GaF3(01-12) with one added GaF3 unit, reaction Ga* + 3 F* + 2 SiI4(g) → GaFI2(g) + 2 SiFI3(g) at the added Ga atom (originally bonded to 6 F), 2.01 nm² cell
functional: r2SCAN+rVV10
remark: this method missed its lab check on which materials etch
overall reaction energy per removed atom: 0.65 eV

LaF3(0001), reaction La* + 3 F* + 3 NH3(g) → La vacancy + La(NH2)3(g) + 3 HF(g) at a top La atom (originally bonded to 9 F), 1.33 nm² cell
functional: ωB97M-V//r2SCAN+rVV10
remark: r2SCAN+rVV10 missed its lab check on which materials etch
overall reaction energy per removed atom: 11.16 eV

α-AlF3(01-12) carrying one AlF3 adspecies, reaction Al* + 3 F* + 3 iPrOH(g) → Al(OiPr)3(g) + 3 HF(g) at the added Al atom (originally bonded to 5 F), 1.92 nm² cell
functional: ωB97M-V//r2SCAN+rVV10
remark: r2SCAN+rVV10 missed its lab check on which materials etch
overall reaction energy per removed atom: 4.73 eV

HfF4(100) with one added HfF4 unit, reaction Hf* + 4 F* + Ga(NMe2)3(g) → HfF3(NMe2)(g) + GaF(NMe2)2(g) at the added Hf atom (originally bonded to 6 F), 1.52 nm² cell
functional: HSE06-D3(BJ)//r2SCAN+rVV10
remark: r2SCAN+rVV10 missed its lab check on which materials etch
overall reaction energy per removed atom: 2.05 eV

ZnCl2 (bulk) (Pna21), etch reaction ZnCl2(s) + 2 H(Me2amd)(g) → Zn(Me2amd)2(g) + 2 HCl(g) (Me2amd = N,N'-dimethylacetamidinate)
functional: rev-vdW-DF2//r2SCAN+rVV10
remark: only r2SCAN+rVV10 has a lab check's verdict
overall reaction energy per removed atom: 2.57 eV

SnF4 (bulk) (I4/mmm), etch reaction SnF4(s) + 2 HBr(g) → SnF2Br2(g) + 2 HF(g)
functional: rev-vdW-DF2//r2SCAN+rVV10
remark: only r2SCAN+rVV10 has a lab check's verdict
overall reaction energy per removed atom: 0.30 eV

CaF2 (bulk) (Fm-3m), etch reaction CaF2(s) + 2 H(Me2amd)(g) → Ca(Me2amd)2(g) + 2 HF(g) (Me2amd = N,N'-dimethylacetamidinate)
functional: RPBE//r2SCAN+rVV10
remark: only r2SCAN+rVV10 has a lab check's verdict
overall reaction energy per removed atom: 4.10 eV

fluorinated monoclinic ZrO2(-111), with 18.0 F per nm², reaction Zr* + 4 F* + 2 Hdmae(g) → Zr vacancy + ZrF2(dmae)2(g) + 2 HF(g) (dmae = 2-dimethylaminoethoxide) at a top Zr atom (originally bonded to 6 F; already out on the surface, 6.4 Å from its lattice site), in a rebuilt form of the surface, 1.33 nm² cell
functional: r2SCAN+rVV10
remark: this method missed its lab check on which materials etch; the surface has many rebuilt forms, and lower ones may exist; the surface is metastable, as it has a lower form
overall reaction energy per removed atom: 2.23 eV

β-ZrF4(100) with one added ZrF4 unit, reaction Zr* + 4 F* + 3 Ga(NMe2)3(g) → ZrF(NMe2)3(g) + 3 GaF(NMe2)2(g) at the added Zr atom (originally bonded to 6 F), 1.54 nm² cell
functional: HSE06-D3(BJ)//r2SCAN+rVV10
remark: r2SCAN+rVV10 missed its lab check on which materials etch
overall reaction energy per removed atom: 2.94 eV

fluorine-terminated rutile SnO2(110) at 9.3 F nm⁻², reaction Sn* + 4 F* + 2 SiI4(g) → Sn vacancy + SnF2I2(g) + 2 SiFI3(g) at a top Sn atom (originally bonded to 5 O and 1 F), 1.29 nm² cell
functional: HSE06-D3(BJ)//r2SCAN+rVV10
remark: r2SCAN+rVV10 missed its lab check on which materials etch; sensitive to the slab's thickness
overall reaction energy per removed atom: 3.36 eV

ZnF2 (bulk) (P42/mnm), etch reaction ZnF2(s) + CH3COOH(g) → ZnF(CH3COO)(g) + HF(g)
functional: ωB97M-V//r2SCAN+rVV10
remark: only r2SCAN+rVV10 has a lab check's verdict
overall reaction energy per removed atom: 2.50 eV

Ga2O3 (bulk) (C2/m), etch reaction 1/2 Ga2O3(s) + 3 iPrOH(g) → Ga(OiPr)3(g) + 1.5 H2O(g)
functional: rev-vdW-DF2//r2SCAN+rVV10
remark: only r2SCAN+rVV10 has a lab check's verdict
overall reaction energy per removed atom: 1.51 eV

bulk MgCl2 (R-3m), etch reaction MgCl2(s) + 2 H2O(g) → Mg(OH)2(g) + 2 HCl(g)
functional: ωB97M-V//r2SCAN+rVV10
remark: only r2SCAN+rVV10 has a lab check's verdict
overall reaction energy per removed atom: 4.44 eV

FeCl2(10-14), reaction Fe* + 2 Cl* + 2 HI(g) → Fe vacancy + FeI2(g) + 2 HCl(g) at a top Fe atom (originally bonded to 5 Cl), 1.50 nm² cell
functional: HSE06-D3(BJ)//r2SCAN+rVV10
remark: r2SCAN+rVV10 missed its lab check on which materials etch; includes a rearrangement of the surface; the vacancy's form may be peculiar to r2SCAN+rVV10
overall reaction energy per removed atom: 3.26 eV

ScF3(100) surface at a six-coordinate site, reaction Sc* + 3 F* + 2 CH3OH(g) → Sc vacancy + ScF(OCH3)2(g) + 2 HF(g) at a top Sc atom (originally bonded to 6 F), 1.62 nm² cell
functional: RPBE//r2SCAN+rVV10
remark: r2SCAN+rVV10 missed its lab check on which materials etch; includes a rearrangement of the surface; the vacancy's form may be peculiar to r2SCAN+rVV10
overall reaction energy per removed atom: 5.29 eV

bare CoO(100), reaction Co* + 2 CF3COOH(g) → Co vacancy holding 2 H + Co(CF3COO)2(g) at a top Co atom (originally bonded to 5 O), 1.42 nm² cell
functional: HSE06-D3(BJ)//r2SCAN+rVV10
remark: r2SCAN+rVV10 missed its lab check on which materials etch; a structure isn't fully relaxed
overall reaction energy per removed atom: 0.70 eV